First-principles data

DFT (PBEsol) predicts that IrRuNi4Al6 (I4mm) has a lowest optical phonon at the zone centre (negative if imaginary) of 116.7 cm⁻¹. EAM (force field) gives AgCo5Cu (No. 107) a lowest optical phonon at the zone centre (negative if imaginary) of 73.23 cm⁻¹. DFT (PBEsol) predicts that MgSc2Se4 (magnesium scandium selenide) (No. 82) has a lowest optical phonon at the zone centre (negative if imaginary) of 60.06 cm⁻¹, a mean electronic relative permittivity of 5.670, a long-wavelength refractive index (mean over directions) of 2.381 and a birefringence (extraordinary less ordinary index) of 0.046. PET-MAD-S 1.6+D3(BJ) (machine-learned potential) gives AsClTe (No. 156) a lowest optical phonon at the zone centre (negative if imaginary) of 83.12 cm⁻¹. r2SCAN meta-GGA predicts that ordered GaP0.5As0.5 (No. 8) has a lowest optical phonon at the zone centre (negative if imaginary) of 69.96 cm⁻¹, a mean electronic relative permittivity of 10.35 and a long-wavelength refractive index (mean over directions) of 3.218. SevenNet-0 (machine-learned potential) gives Al3Np (No. 221) (under uniaxial strain of +4.5% in the [110] direction) (remark: not the ground state) a lowest optical phonon at the zone centre (negative if imaginary) of 86.57 cm⁻¹. MACE-MPA-0 (machine-learned potential) predicts that AuCo2Sn (No. 123) has a lowest optical phonon at the zone centre (negative if imaginary) of 70.25 cm⁻¹. MACE-MPA-0 (machine-learned potential) gives InBiS2 (R-3m) a lowest optical phonon at the zone centre (negative if imaginary) of 37.96 cm⁻¹. PET-OMat-S+D3(BJ) (machine-learned potential) gives C8H6F3NO (No. 2) a lowest optical phonon at the zone centre (negative if imaginary) of 47.59 cm⁻¹. PET-OMat-S (machine-learned potential) predicts that CGa2Ti6 (No. 225) has a lowest optical phonon at the zone centre (negative if imaginary) of 121.6 cm⁻¹. PET-OMat-S (machine-learned potential) predicts that CrP4Ti3 (No. 10) (remark: not the ground state) has a lowest optical phonon at the zone centre (negative if imaginary) of 61.89 cm⁻¹. DFT (PBEsol) predicts that Sr2Pt6Sn (C2/m) has a lowest optical phonon at the zone centre (negative if imaginary) of 66.07 cm⁻¹.